Computed values

With GFN1-xTB (tight binding), we obtain for Ge2Si3 (Imm2) (-0.5% uniaxial strain along [001]) (remark: doubtful: the gap is so narrow that the bands may be crossed or inverted) a calculated E_gap of 0.14 eV.

With DFT-PBEsol, we obtain for ordered Ga₀.₅Al₀.₅N (P3m1) (ε_[11̄00] = +0.5%, uniaxial) a calculated E_gap of 2.81 eV.

Calculations on La₂YLuO₆ (P2₁/c) (+2% (001) biaxial strain) with DFT-PBE yield a calculated E_gap of 4.30 eV.

With GW (G0W0 from PBE), we obtain for RbBr (Pm-3m) (+6.75% shear strain between [001] and [110]) a calculated E_gap of 6.89 eV. As measured, unstrained RbBr (rocksalt, Fm-3m) has a band gap of 7.4 eV.